Mo<sub>4</sub>SSe<sub>3</sub>Te<sub>4</sub> (P3m1), (0001)-plane biaxial strain: +0.8% by PBE+D3(BJ) -> (0001) out-of-plane strain -0.326 %
GeLi<sub>8</sub>O<sub>6</sub> (R-3), (0001)-plane biaxial strain: +1.6% by DFT (PBEsol) -> (0001) out-of-plane strain -0.953 %
wurtzite CdTe (P63mc), -3% biaxial strain in the (0001) plane by DFT (PBE) -> (0001) out-of-plane strain 2.257 %
AuBSe<sub>2</sub> (P3m1), (0001)-plane biaxial strain: -4.5% by PBE+D3(BJ) -> (0001) out-of-plane strain 1.173 %
titanium tungsten carbide Ti<sub>4</sub>WC<sub>5</sub> (R-3m), (0001)-plane biaxial strain: +0.8% by DFT (PBE) -> (0001) out-of-plane strain -0.470 %
CdHgSTe (R3m), (0001)-plane biaxial strain: -3% by DFT (PBE) -> (0001) out-of-plane strain 2.345 %
C<sub>3</sub>Hf<sub>3</sub>Mo<sub>2</sub>N<sub>3</sub>W (P31m), (0001)-plane biaxial strain: -1% by DFT (PBEsol) -> (0001) out-of-plane strain 0.316 %
high quartz (O<sub>2</sub>Si), (0001)-plane biaxial strain: +2.4% by DFT (PBEsol) -> (0001) out-of-plane strain -2.943 %